DFT results

r2SCAN predicts that orthorhombic RhMoTi₃ in Cmcm, no. 63 (remark: the magnetic order is undecided) has a net magnetic moment μ of 0.0 μB per atom.
G0W0 from r2SCAN predicts that monoclinic GaIn₃N₄ in Cm, no. 8 has a minimum direct gap from r²SCAN-based G₀W₀ of 0.88 eV and an Eg,dir − Eg (G0W0 on r2SCAN) of 0.00 eV.
r2SCAN predicts that orthorhombic Al₄NiNd in Cmcm, no. 63 has an incompressibility of 94 GPa.
r2SCAN0 gives triclinic RbBaP₃O₉·3H₂O in P1̄, no. 2 an enthalpy of formation of -2.0 eV atom⁻¹.
HSE06 gives monoclinic CaSbO₂I in P2₁/m, no. 11 a computed band gap of 3.5 eV.
r2SCAN+rVV10 predicts that the (100) surface of Ca3NBr3 in P21/m has a surface energy γ of 0.3 J/m^2.
r2SCAN+U+rVV10 predicts that Al₂Co₃Si₃O₁₂ garnet has an enthalpy of formation of -2.6 eV atom⁻¹.
r2SCAN predicts that hexagonal Bi₂MnZr₆ in P6̄2m, no. 189 has an incompressibility of 99 GPa.